Computed values

compound & space group & functional & remark & ΔEf [eV per atom] \\
\hline
NbTa₂Fe₃ & P4/mmm & HSE06 & doubtful: it includes the strain energy of another functional's geometry & 0.16 \\
SrLiAs & P6₃/mmc & RPA@r2SCAN & doubtful: it includes the strain energy of another functional's geometry & -1.19 \\
Ca₂Au₃Ga & R-3m & HSE06 & - & -0.61 \\
Ca₃ZnO & Pm-3m & r2SCAN & - & -1.33 \\